{"compound": "monoclinic zirconium oxide", "space_group": "P21/c, no. 14", "system": "substitutional N impurity at the O site adjacent to a substitutional N impurity at the O site, charge +1, spin 1/2, on the O site with 3 Zr at a mean 2.09 Å and the O site with 3 Zr at a mean 2.09 Å, about C1 symmetry, nucleus: Zr with 6 O at 2.09 to 2.27 Å and 1 N at 2.22 Å, 3.03 Å from the atom with the most spin", "method": "PBEsol on HSE06 geometries", "remark": "the isotropic part lacks core polarization", "anisotropic component (A∥ − A_iso)/2 of the ⁹¹Zr hyperfine tensor [MHz]": -6.83}